Simulation summary

We ran ωB97M-V//ωB97X-D3(BJ) on the gas-phase dissociative electron attachment e⁻ + GaMe2(NSi2H6) → GaMe(NSi2H6)⁻ + CH3 (remark: not checked against measurements) and found that its thermodynamic threshold energy at 0 K is 1.41 eV.
When the gas-phase dissociative ionization e⁻ + IrCp(CO)(CNMe) → IrCp(CO) + CNMe⁺ + 2 e⁻ (CNMe: methyl isocyanide) is calculated with PBE0-D3(BJ)//ωB97X-D3(BJ) (remark: not checked against measurements; a ground state's spin is unsure), the thermodynamic threshold energy at 0 K is 14.30 eV.
When the reaction IrO2F(g) + e⁻ → IrOF(g) + O⁻(g) is calculated with CCSD(T)//ωB97X-D3(BJ) (remark: not checked against measurements; some of this molecule's thresholds have a large triples correction), the thermodynamic threshold energy at 0 K is 2.89 eV.
We ran PBE0-D3(BJ)//ωB97X-D3(BJ) on the gas-phase dissociative electron attachment e⁻ + dmap → CH2NMe2⁻ + MeCHO (parent molecule: 1-dimethylamino-2-propoxyl radical) (remark: not checked against measurements) and found that its thermodynamic threshold energy at 0 K is 0.58 eV.
We ran r2SCAN-D4//ωB97X-D3(BJ) on the gas-phase dissociative ionization e⁻ + Si(CH2tBu)Cl3 → SiCl3⁺ + CH2tBu + 2 e⁻ (remark: not checked against measurements) and found that its thermodynamic threshold energy at 0 K is 11.46 eV.
We ran B2GP-PLYP-D3(BJ)//ωB97X-D3(BJ) on the gas-phase dissociative ionization e⁻ + InMe2(CF3) → InMe2 + CF3⁺ + 2 e⁻ (remark: not checked against measurements) and found that its thermodynamic threshold energy at 0 K is 11.81 eV.
When the capture of a free electron by vapor-phase IrH(CO)3 with dissociation to IrH(CO)2⁻ + CO is calculated with ωB97M-V//ωB97X-D3(BJ) (remark: not checked against measurements), the thermodynamic threshold energy at 0 K is 0.35 eV.
When the gas-phase ion-pair formation e⁻ + Zn(iBu) → Zn⁺ + iBu⁻ + e⁻ is calculated with CCSD(T)//ωB97X-D3(BJ) (remark: not checked against measurements), the thermodynamic threshold energy at 0 K is 9.93 eV.
We ran ωB97M-V//ωB97X-D3(BJ) on the gas-phase dissociative ionization e⁻ + V(NEtMe)3 → V(NEtMe)2⁺ + NEtMe + 2 e⁻ (remark: not checked against measurements) and found that its thermodynamic threshold energy at 0 K is 8.77 eV.
We ran r2SCAN-D4//ωB97X-D3(BJ) on the gas-phase ion-pair formation e⁻ + AlH(NEtMe2) → AlH⁻ + NEtMe2⁺ + e⁻ (remark: not checked against measurements) and found that its thermodynamic threshold energy at 0 K is 7.71 eV.
We ran ωB97M-V//ωB97X-D3(BJ) on the gas-phase dissociative ionization e⁻ + CH2=C=O → CH2C + O⁺ + 2 e⁻ (parent molecule: ketene) (remark: unsure, as CCSD(T) disagrees) and found that its thermodynamic threshold energy at 0 K is 21.06 eV.
When the gas-phase ion-pair formation e⁻ + C2F3Br → CF2CBr⁺ + F⁻ + e⁻ (parent molecule: bromotrifluoroethylene) is calculated with ωB97M-V//ωB97X-D3(BJ) (remark: not checked against measurements; a ground state's spin is unsure), the thermodynamic threshold energy at 0 K is 10.87 eV.
We ran PBE0-D3(BJ)//ωB97X-D3(BJ) on the gas-phase dissociative ionization e⁻ + GeCl2I2 → GeCl2I⁺ + I + 2 e⁻ (remark: not checked against measurements) and found that its thermodynamic threshold energy at 0 K is 10.60 eV.
We ran CCSD(T)//ωB97X-D3(BJ) on the gas-phase dissociative ionization e⁻ + GeMe3(NH2) → GeMe2(NH2)⁺ + CH3 + 2 e⁻ (remark: not checked against measurements) and found that its thermodynamic threshold energy at 0 K is 9.33 eV.
We ran PBE0-D3(BJ)//ωB97X-D3(BJ) on the electron-impact fragmentation of SOF3 gas into the cation SF3⁺ and the atomic anion O⁻ (remark: not checked against measurements) and found that its thermodynamic threshold energy at 0 K is 11.09 eV.
We ran PBE0-D3(BJ)//ωB97X-D3(BJ) on the gas-phase dissociative ionization e⁻ + ScCl3(SMe2) → ScCl3⁺ + Me2S + 2 e⁻ (remark: not checked against measurements) and found that its thermodynamic threshold energy at 0 K is 12.11 eV.
When the gas-phase dissociative electron attachment e⁻ + OsCp2 → OsCp + Cp⁻ is calculated with r2SCAN-D4//ωB97X-D3(BJ) (remark: not checked against measurements; a structure keeps a stray imaginary mode), the thermodynamic threshold energy at 0 K is 4.80 eV.
We ran B2GP-PLYP-D3(BJ)//ωB97X-D3(BJ) on the gas-phase dissociative ionization e⁻ + GeMe3(NMe2) → GeMe2(NMe2)⁺ + CH3 + 2 e⁻ (remark: not checked against measurements) and found that its thermodynamic threshold energy at 0 K is 8.87 eV.
We ran CCSD(T)//ωB97X-D3(BJ) on the gas-phase dissociative electron attachment e⁻ + SiEt(NMe2) → Si(NMe2) + C2H5⁻ (remark: not checked against measurements) and found that its thermodynamic threshold energy at 0 K is 3.11 eV.
When the gas-phase dissociative ionization e⁻ + AlCl3(OH2) → AlCl3⁺ + H2O + 2 e⁻ is calculated with ωB97M-V//ωB97X-D3(BJ) (remark: not checked against measurements), the thermodynamic threshold energy at 0 K is 12.51 eV.
When the electron-induced heterolytic dissociation Rh(CO)(N2) → Rh(CO)⁻ + N2⁺ in the gas phase is calculated with B2GP-PLYP-D3(BJ)//ωB97X-D3(BJ) (remark: not checked against measurements), the thermodynamic threshold energy at 0 K is 14.88 eV.
When the reaction ZrClBr(g) + e⁻ → ZrCl(g) + Br⁻(g) is calculated with r2SCAN-D4//ωB97X-D3(BJ) (remark: not checked against measurements; a ground state's spin is unsure), the thermodynamic threshold energy at 0 K is 1.33 eV.
We ran B2GP-PLYP-D3(BJ)//ωB97X-D3(BJ) on the gas-phase dissociative ionization e⁻ + SiMe3(StBu) → SiMe2(StBu) + CH3⁺ + 2 e⁻ (remark: not checked against measurements) and found that its thermodynamic threshold energy at 0 K is 13.49 eV.
We ran ωB97M-V//ωB97X-D3(BJ) on the gas-phase dissociative ionization e⁻ + GaMe2(OSiMe3) → GaMe(OSiMe3) + CH3⁺ + 2 e⁻ (remark: not checked against measurements) and found that its thermodynamic threshold energy at 0 K is 12.93 eV.
When the capture of a free electron by vapor-phase SiCl(NH2)2 with dissociation to SiCl(NH2)⁻ + NH2 is calculated with PBE0-D3(BJ)//ωB97X-D3(BJ) (remark: not checked against measurements), the thermodynamic threshold energy at 0 K is 2.30 eV.
When the gas-phase dissociative ionization e⁻ + SnH3(NHMe) → SnH2(NHMe) + H⁺ + 2 e⁻ is calculated with PBE0-D3(BJ)//ωB97X-D3(BJ) (remark: not checked against measurements), the thermodynamic threshold energy at 0 K is 16.53 eV.
When the ionizing electron–C2HF5 collision producing CF3 + CHF2⁺ + 2e in the gas phase (parent molecule: pentafluoroethane) is calculated with PBE0-D3(BJ)//ωB97X-D3(BJ), the thermodynamic threshold energy at 0 K is 12.64 eV.
We ran r2SCAN-D4//ωB97X-D3(BJ) on the gas-phase dissociative ionization e⁻ + BH2(NEtMe) → BH(NEtMe)⁺ + H + 2 e⁻ (remark: not checked against measurements) and found that its thermodynamic threshold energy at 0 K is 10.66 eV.
When the Cd⁺ + Cl⁻ ion-pair channel in gas-phase electron–CdCl collisions is calculated with PBE0-D3(BJ)//ωB97X-D3(BJ) (remark: not checked against measurements), the thermodynamic threshold energy at 0 K is 7.26 eV.
We ran CCSD(T)//ωB97X-D3(BJ) on the gas-phase ion-pair formation e⁻ + BH2(NEtMe) → BH(NEtMe)⁺ + H⁻ + e⁻ (remark: not checked against measurements) and found that its thermodynamic threshold energy at 0 K is 10.02 eV.
When the gas-phase dissociative ionization e⁻ + GaF3(SMe2) → GaF2(SMe2)⁺ + F + 2 e⁻ is calculated with ωB97M-V//ωB97X-D3(BJ) (remark: not checked against measurements), the thermodynamic threshold energy at 0 K is 12.35 eV.
We ran ωB97M-V//ωB97X-D3(BJ) on the gas-phase ion-pair dissociation e⁻ + CF3CH=CHF → CHFCHCF2⁺ + F⁻ + e⁻ (parent molecule: (E)-1,3,3,3-tetrafluoropropene) (remark: not checked against measurements) and found that its thermodynamic threshold energy at 0 K is 9.14 eV.